Simulation summary

reaction Rh(hfac)(CO)2* → Rh(CF3C(O)CC(CF3)O)(CO)2* + H* on Rh(211), hfac: hexafluoroacetylacetonate; RPBE//rev-vdW-DF2; activation barrier from the adsorbed reactant 1.56 eV; energy of the transition state relative to the gas-phase reactant 0.20 eV
gaseous RuFCl3, name: trichlorofluororuthenium; ωB97M-V//ωB97X-D3(BJ) (remark: a ground state's spin is unsure); change in the cation's energy on relaxing from the neutral's geometry -0.12 eV; change in the anion's energy on relaxing from the neutral's geometry -1.46 eV
surface reaction IrH(PF3)2_ads → Ir(PF3)2_ads + H_ads on IrAl(110), Al/Ir termination; optB88-vdW//rev-vdW-DF2 (remark: this method puts whole depositions too far uphill); reaction energy (each species adsorbed separately) -0.35 eV
P21/c HfO2 with 12.5% of the cations replaced by La and 12.5% by Nb, no applied stress, one SQS realization with cell contents Hf24La4Nb4O64; DFT (LDA) (remark: not checked against measurements); theoretical band gap (counting any defect levels) 2.66 eV